Calculated properties

adsorbed BCl3 on unpassivated Ge(100) with a p(2×2) buckled-dimer reconstruction, coverage 0.78 per nm², reacted: split into BCl2 (on Ge) and Cl (on Ge), 1 B-Cl bond opened by HSE06-D3//r2SCAN+rVV10 (remark: the same calculation in r2SCAN+rVV10 missed its lab check; other products may be lower) => reactive adsorption energy E_ads vs. gas-phase adsorbate (more negative = stronger binding) -1.57 eV
atomic O adsorbed on 4H-SiC(000-1), with one H on each top C atom, coverage 1.02 per nm², reacted: OH (with H from the surface, on C) by HSE06-D3//r2SCAN+rVV10 (remark: not checked against measurements; other products may be lower) => reactive adsorption energy E_ads vs. gas-phase adsorbate (more negative = stronger binding) -3.78 eV
SiH3(NEt2) adsorbed on bare Si(100), with buckled dimers (p(2×2)), coverage 0.85 per nm², reacted: split into SiH3 (on Si) and C4H10N (on Si), 1 Si-N bond opened by r2SCAN+rVV10 (remark: this method missed its lab check; other products may be lower) => reactive adsorption energy E_ads vs. gas-phase adsorbate (more negative = stronger binding) -2.64 eV
AlMe3 adsorbed on bare NiSi(010), in the setting Pnma, whose b is the shortest axis, coverage 0.89 per nm², reacted: split into AlC2H6 (on Ni and Si) and CH3 (on Si), 1 Al-C and 1 C-H bonds opened and 1 Al-H bond formed by r2SCAN+rVV10 (remark: not checked against measurements; the thin slab distorts; counts from the monomer, though the vapour can be largely dimers; the surface is metastable, as it has a lower form; other products may be lower) => reactive adsorption energy E_ads vs. gas-phase adsorbate (more negative = stronger binding) -2.96 eV
bare m-HfO2(-111) with adsorbed Si2H6, coverage 0.76 per nm², reacted: split into SiH3 (on O) and SiH3 (on Hf), 1 Si-Si bond opened by ωB97M-V//r2SCAN+rVV10 (remark: not checked against measurements; other products may be lower) => reactive adsorption energy E_ads vs. gas-phase adsorbate (more negative = stronger binding) -1.61 eV
COS/RuAl(110), clean surface, coverage 1.00 per nm², reacted: split into CO (on Ru) and S (on Al and Ru), 1 S-C bond opened by r2SCAN+rVV10 (remark: this method missed its lab check; other products may be lower) => reactive adsorption energy E_ads vs. gas-phase adsorbate (more negative = stronger binding) -4.28 eV
AlN(0001) with OH on three of every four top Al atoms and H2O on the fourth, with adsorbed HCl, coverage 1.00 per nm², reacted: split into Cl (unbound) and H (on O), 1 Cl-H bond opened by RPBE-D3//r2SCAN+rVV10 (remark: not checked against measurements; the slab has an unscreened polarization field; the surface is metastable, as it has a lower form; other products may be lower) => reactive adsorption energy E_ads vs. gas-phase adsorbate (more negative = stronger binding) -0.76 eV
GaN(0001) with NH2 on three of every four top Ga atoms and NH3 on the fourth, with adsorbed O3, coverage 0.95 per nm², reacted: split into O (on N) and O2 (unbound), 1 O-O bond opened by ωB97M-V//r2SCAN+rVV10 (remark: not checked against measurements; the slab has an unscreened polarization field; other products may be lower) => reactive adsorption energy E_ads vs. gas-phase adsorbate (more negative = stronger binding) -2.08 eV